DFT results

At the r2SCAN+rVV10 level, CsScSe3Zn in Cmcm shows an energy above hull of 0.0 meV/atom, a cohesive energy of 4.02 eV/atom and a density of 4.83 g/cm³.
According to r²SCAN, Au2Ga2HfZr in P-6m2 (remark: metallic, and in good metals electrons carry most of the heat) has a bulk over shear modulus of 1.96, a longitudinal sound speed of 4.44 km/s, a transverse sound speed of 2.45 km/s, a mean sound speed of 2.73 km/s, a Debye temperature of 308 K and a minimum lattice thermal conductivity of 0.75 W/(m K).
According to r2SCAN+rVV10, Ca5Sn2Bi6 in Pbam has a field gradient Vzz (Sn) of -1.82 ×10²¹ V/m² and a field gradient's asymmetry (Sn) of 0.42.
According to r²SCAN, Au5Pt3 in P2/m has a permittivity at 633 nm (ε1) of -12 and a permittivity at 633 nm (ε2) of 16.
According to r2SCAN+U, O6PuRb3Sr2 in C2/m has a field gradient Vzz (Sr) of 8.77 ×10²¹ V/m², a field gradient's asymmetry (Sr) of 0.04, a quadrupole coupling size (Sr) of 64.7 MHz and a highest NQR line (Sr) of 10.8 MHz.
According to HSE06, Ag2As2CsK3 in Pm has a calculated band gap of 1.65 eV.
At the r2SCAN+rVV10 level, C17H14FIO2S in P-1 shows a field gradient Vzz (S) of -19.3 ×10²¹ V/m², a field gradient's asymmetry (S) of 0.26, a quadrupole coupling size (S) of 32.4 MHz, a highest NQR line (S) of 16.4 MHz, a field gradient Vzz (I) of 108 ×10²¹ V/m² and a field gradient's asymmetry (I) of 0.03.
At the r2SCAN+rVV10 shifted to the HSE06 gap level, C10H18CdN4O8 in C2/m shows a refractive index at 589 nm (along b) of 1.52, a refractive index at 589 nm (at 25° from a) of 1.77 and a refractive index at 589 nm (at 47° from c) of 1.80.
According to r²SCAN, Ag3CaY2 in P-3m1 has a states at the Fermi level per eV per atom of its element (Ca 3d) of 0.43, a states at the Fermi level per eV per atom of its element (Y 4d) of 0.94 and a states at the Fermi level per eV per atom of its element (Ag 4d) of 0.051.
At the r2SCAN+rVV10 level, PdTe4V in Cm shows a sizes of spin moments (with spin-orbit coupling, V) of 1.47 μB.
At the r2SCAN+U level, BiCo4O8 in C2/m shows an elastic constant (C46) of -8.0 GPa.
According to r²SCAN, NbRu4Ga3 in Pmmm has a mean Bader basin volume (Nb) of 11.8 Å³, a mean Bader basin volume (Ru) of 16.7 Å³ and a mean Bader basin volume (Ga) of 11.4 Å³.
According to r²SCAN, Ga3MnY2 in P63/mmc has a volume of 19.4 Å³/atom.
At the r2SCAN+rVV10 level, Br6PbRb2Sn in P21/c shows a field gradient Vzz (Rb) of -1.41 ×10²¹ V/m², a field gradient's asymmetry (Rb) of 0.07, a quadrupole coupling size (Rb) of 4.55 MHz, a highest NQR line (Rb) of 2.28 MHz, a field gradient Vzz (Pb) of 2.77 ×10²¹ V/m² and a field gradient's asymmetry (Pb) of 0.43.
According to r2SCAN+rVV10, As2La2Sr in P4/mbm has a log moment slope with log volume of 2.78 and a hydrostatic bulk modulus of 57.6 GPa.
According to r2SCAN+U+rVV10, I4NaTi in P2/m has a mean electron effective mass of 10.00 m_e.
At the r²SCAN level, CuKNa2O2 in I4mm shows a mean Bader basin volume (K) of 21.2 Å³, a mean Bader basin volume (Na) of 9.0 Å³, a mean Bader basin volume (Cu) of 22.3 Å³ and a mean Bader basin volume (O) of 19.5 Å³.
At the r²SCAN level, Sc4CO in Imma shows an interband ε2 (3 eV) of 6.7 and an interband ε2 (5 eV) of 6.5.
According to r²SCAN, TaVW14 in Cmmm has a field gradient Vzz (Ta) of 1.36 ×10²¹ V/m², a field gradient's asymmetry (Ta) of 0.29, a quadrupole coupling size (Ta) of 104 MHz, a highest NQR line (Ta) of 22.2 MHz, a field gradient Vzz (V) of -0.89 ×10²¹ V/m² and a field gradient's asymmetry (V) of 0.62.
According to r²SCAN, As2Ba2Mn2O in C2/m has a gap slope with pressure of -16.0 meV/GPa, a calculated gap slope with log volume of 0.86 eV, a calculated least direct gap slope with log volume of 0.86 eV, a log moment slope with log volume of 0.24 and a hydrostatic bulk modulus of 53.7 GPa.
At the r²SCAN level, Li2CrTiSe4 in P2/m shows a magnetisation of 0.31 T and a spin polarisation at Fermi level of 100 %.
According to r2SCAN+rVV10, C14H8N4S6 in P-1 has a formation energy of 0.22 eV/atom.
According to r²SCAN, BiRuSc2 in P4/mmm has an electrons per atom (filled shells, Bi 6p) of 3.6 and a band centre from the Fermi level (filled shells, Bi 6p) of -3.44 eV.
At the r²SCAN level, Cu2Ga2Pt in C2/m shows a volume of 13.5 Å³/atom.